We ran HSE06-D3(BJ)//r2SCAN+rVV10 on the etch step (*Ge)2SiCl2 + H(g) → (*Ge)SiHCl2 + *Ge• (H• breaking the Si-Ge back bond, from the Si side; once the site has reacted with 1 Cl2) on Si0.5Ge0.5(100)-(2×1), with one Cl on each dimer atom (at a site with one Si that starts bonded to Cl at 2.03, Cl at 2.09, Ge at 2.37 and Ge at 2.43 Å, whose 2.43 Å bond breaks, 1.22 nm² cell) (remark: includes the strain of a crowded layer; its k-points omit Γ, so the gap may be too wide; one random arrangement of the alloy) and found that its calculated initial thin-slab band gap including surface states is 1.89 eV, its pre-reaction highest occupied energy level of the slab with respect to vacuum is -6.58 eV, its vacuum-aligned LUMO level of the starting slab is -4.69 eV and its calculated bandgap of the thin slab with surface states in the adsorbed-product configuration is 0.94 eV.